DFT results

Compound  Symmetry  System  Theory  Result
K3OI  Pm-3m  temperature: 300  DFT (r2SCAN)  r2SCAN-BTE phonon thermal conductivity at room temperature, maximised over all directions 0.86 W/m·K; average lattice thermal conductivity κL at room temperature without isotope scattering (Boltzmann transport equation, r2SCAN) 0.87 W/m·K; r2SCAN BTE 4ph share of heat-carrying phonon scattering at room temperature 25.0 %; mean free path above which phonons carry half of the heat at room temperature (Boltzmann transport, r²SCAN) 3.2 nm; a-axis lattice thermal conductivity at room temperature (r2SCAN, phonon BTE) 0.86 W/m·K; b-axis κl at room temperature obtained by solving the BTE with the r²SCAN functional 0.86 W/m·K
RaBeSiS4  I222, No. 23  -  DFT (r2SCAN)  enthalpy of formation -1.4 eV/atom